[MACE-MPA-0+D3(BJ) (machine-learned potential)] ZnHgSSe (R3m), (11-20) surface, film 4.1 angstroms in thickness: surface energy σ = 0.38 J/m2